DFT results

hexagonal HfZr [#187], +3% (0001) biaxial strain | DFT (r2SCAN) | electronic density of states near the Fermi level (within about 0.2 eV) 0.756 states/eV per atom | Fermi velocity averaged over the Fermi surface 3.965 10⁵ m/s | total energy per atom referenced to zero strain 24.44 meV/atom | average of the two in-plane principal stresses (tension taken as positive) 5.554 GPa
MoW2Se3Te3 [P3m1] | hybrid DFT (HSE06) | electronic density of states near the Fermi level (within about 0.2 eV) 0.223 states/eV per atom
tetragonal Mn2B [#140] | DFT (r2SCAN) | electronic density of states near the Fermi level (within about 0.2 eV) 0.789 states/eV per atom
Cr3Pd [Pm-3n] | DFT (r2SCAN) (remark: doubtful) | electronic density of states near the Fermi level (within about 0.2 eV) 1.409 states/eV per atom
tetragonal Ca5Pb4Al [#123] | DFT (LDA) | electronic density of states near the Fermi level (within about 0.2 eV) 0.418 states/eV per atom
PbCd2SnSe4 [Pmmm] | DFT (r2SCAN) | electronic density of states near the Fermi level (within about 0.2 eV) 0.144 states/eV per atom
tetragonal Pt8Zr [#139] | hybrid DFT (HSE06) | electronic density of states near the Fermi level (within about 0.2 eV) 0.715 states/eV per atom
cubic UCo4Sn [#216] | r2SCAN+SOC | electronic density of states near the Fermi level (within about 0.2 eV) 1.079 states/eV per atom
hexagonal FeB [#187], under uniaxial strain of +1.5% in the [1-100] direction | mBEEF | electronic density of states near the Fermi level (within about 0.2 eV) 0.405 states/eV per atom | Fermi velocity averaged over the Fermi surface 3.901 10⁵ m/s | total energy per atom referenced to zero strain 2.147 meV/atom | σ (uniaxial, tension positive) 5.955 GPa
Ru3Co4Sn2 [P-3m1] | DFT-PBEsol (remark: not the ground state) | electronic density of states near the Fermi level (within about 0.2 eV) 1.309 states/eV per atom | spin polarization near the Fermi level -20.02 % | maximum atom-resolved spin moment 1.371 μB
tetragonal NbTaGe [#139] | hybrid DFT (HSE06) | electronic density of states near the Fermi level (within about 0.2 eV) 0.424 states/eV per atom | Hill shear modulus 62.20 GPa | isotropic Young's modulus in the Voigt–Reuss–Hill (VRH) scheme 168.2 GPa | elastic stiffness c11 222.4 GPa | elastic stiffness c12 191.7 GPa | elastic stiffness c13 126.3 GPa
monoclinic TaNb3As2P2 [#5], +3% (001) biaxial strain | DFT (r2SCAN) | electronic density of states near the Fermi level (within about 0.2 eV) 0.163 states/eV per atom | total energy per atom referenced to zero strain 35.47 meV/atom | average of the two in-plane principal stresses (tension taken as positive) 10.85 GPa